Computed values

HSE06+D3 predicts that PCl3 [P63] (at 1 GPa) has a relative change in volume ΔV/V0 of -14.58 %.
GGA-PBEsol gives CsVCl₆ [R3̄] an elastic constant C33 of 26.52 GPa, an elastic constant C44 of 3.71 GPa, a ν_VRH of 0.305, a polycrystalline longitudinal sound velocity of 2.353 km s⁻¹, an isotropic aggregate VS of 1.246 km s⁻¹ and a Debye temperature derived from elastic moduli of 138.6 K.
MACE-MPA-0 (machine-learned potential) gives Sb₂Ti₄O₁₁ [C2/m] a lowest zone-center optical phonon frequency (negative if imaginary) of -113.7 cm^-1.
r²SCAN predicts that Sr₄PtPd [C2/m] (in the unit cell of Ba₄PtPd) has a DOS near EF (about ±0.2 eV) of 0.428 states/eV per atom.
r²SCAN predicts that ordered Mg₀.₅Cd₀.₅S₀.₂₅Te₀.₇₅ [Cm] ((001)-plane biaxial strain: -1.2%) has an ε(0) of 8.7.
HSE06 predicts that MgZnSi2Sb2P2 [C2] has a mean separation ⟨d⟩ between phosphorus and its 4 closest neighbors of 2.407 Å and a mean separation ⟨d⟩ between antimony and its 4 closest neighbors of 2.615 Å.
GGA-PBEsol predicts that Ba₂AlTaO₆ [Fm3̄m] (at a pressure of 8 GPa) (remark: without LO-TO splitting) has a highest optical phonon frequency at Γ of 828 cm^-1.
HSE06 gives Ta₄Mo₃ [P6/mmm] (remark: doubtful: differences from other cells or methods may come from unequal k-meshes, smearings or other settings) a max. Γ phonon freq. (computed cell) of 316.4 cm^-1.
HSE06 predicts that BaZn₂Si [R3̄m] (in the unit cell of BaCu₂Si) has a DOS near EF (about ±0.2 eV) of 0.468 states/eV per atom and an average Fermi velocity of 5.692 10⁵ m/s.
BLYP gives delta-AuSn [P63/mmc] a lowest zone-center optical phonon frequency (negative if imaginary) of 35.75 cm^-1.
GGA-PBEsol gives La2Co4Ge3As [Amm2] (on the lattice of La2Co4Sb3As) a calculated Eg of 0.00 eV.
GGA-PBEsol predicts that ScGaAlN₃ [P3m1] ((0001)-plane biaxial strain: -0.75%) has a volume of 9.5 Å^3/atom.
HSE06 gives Eu₂FeH₆ [Fm3̄m] (ε_biax = +1% in the (001) plane, all other strains zero) a maximum local spin moment of 6.884 Bohr magnetons, an E(ε) − E(0) of 1.010 meV per atom and a mean in-plane stress σ∥ (positive = tensile) of 1.418 GPa.
HSE06 gives W₄MoAl [P4/mmm] a volume of 15.5 Å^3/atom.
HISS gives HgPb₃S₃Se [R3m] a volume of 25.4 Å^3/atom.
MACE-MPA-0+D3(BJ) (machine-learned potential) gives ordered GaP₀.₅As₀.₅ [P3m1] (under +1.12% shear between [112̄0] and [11̄00]) (remark: without LO-TO splitting) a highest optical phonon frequency at Γ of 365 cm^-1.